Calculated properties

We ran PBEsol on Ti₃Pt₂NiSi₃ (Cm) and found that its formation energy is -0.91 eV atom⁻¹. We ran PBEsol on V₂CSn (Ama2) and found that its formation energy is 0.59 eV atom⁻¹. We ran SevenNet-0 (machine-learned potential) on Co₅CuAg₆ (Cmmm) and found that its formation energy is 0.41 eV atom⁻¹. We ran optB86b-vdW on Mn5Ir (Cmmm) (remark: doubtful: it includes the strain energy of another functional's geometry) and found that its formation energy is 0.09 eV atom⁻¹. When ordered In₀.₇₅Al₀.₂₅P₀.₅As₀.₅ (Cmm2) is calculated with PET-OMat-S (machine-learned potential), the formation energy is -0.30 eV atom⁻¹. We ran r2SCAN on BeCdGe₂As₄ (I-4) and found that its formation energy is -0.16 eV atom⁻¹. We ran PBEsol on NbW4CrN6 (P-6m2) (spins ferromagnetic) and found that its formation energy is -0.52 eV atom⁻¹. When Sb₃S₄ (R-3m) is calculated with LDA, the formation energy is -0.22 eV atom⁻¹. When CuIn₆Sb₂ (P-62m) is calculated with r2SCAN, the formation energy is 0.03 eV atom⁻¹. When MnPd₂ (Cmcm) is calculated with r2SCAN (remark: not the ground state), the formation energy is -0.39 eV atom⁻¹. When AlGa₄NSb₄ (R3m) is calculated with MS1 (remark: doubtful: it includes the strain energy of another functional's geometry), the formation energy is 0.04 eV atom⁻¹. We ran mBEEF on Ti₆SnBi₂ (P-62m) and found that its formation energy is -0.22 eV atom⁻¹.